Within PBE, Na13Zn4As3 (P-6m2) is found to have a V/N of 28.2 A^3/atom.

Within r²SCAN, Pd2AgGa (I4/mmm) is found to have a formation energy of -0.40 eV atom⁻¹.